Simulation summary

SrCa3Pt2Cu2Al8 (Cm) | r²SCAN | calculated band gap E<sub>g</sub> 0.00 eV
intermetallic Nb<sub>6</sub>MnRh (Pm-3, no. 200), V<sub>Rh</sub><sup>0</sup>, pure-element reservoirs, 32-atom supercell | r²SCAN+rVV10 | ΔE<sub>f</sub> 5.02 eV
Cu<sub>2</sub>SiSeTe<sub>2</sub>(010) (Cmc2<sub>1</sub>, no. 36), slab thickness = 3.5 Å | r²SCAN | CBM depth below vacuum 3.71 eV
intermetallic PdNi<sub>3</sub> (R-3m, no. 166) | r²SCAN | E<sub>f</sub> 0.07 eV/atom
Cs<sub>2</sub>Cd<sub>2</sub>SPo<sub>2</sub>(010) (C2/m, no. 12), slab thickness = 4.7 Å | GGA-PBEsol | calculated band gap E<sub>g</sub> 1.82 eV
intermetallic Co<sub>5</sub>Al<sub>6</sub> (C2/m, no. 12), Ga<sub>Al</sub> (12-fold site), 1/18 substitution | rev-vdW-DF2 | DOS within ~0.4 eV of E<sub>F</sub> 0.458 states/eV per atom
tin sulfide (SnS<sub>2</sub>) (Fm-3m, no. 225) | MS1 | mean atomic volume 22.3 Å³ per atom
aluminum titanium oxide (Al<sub>4</sub>Ti<sub>3</sub>O<sub>12</sub>) (R-3, no. 148) | r²SCAN | mean atomic volume 9.3 Å³ per atom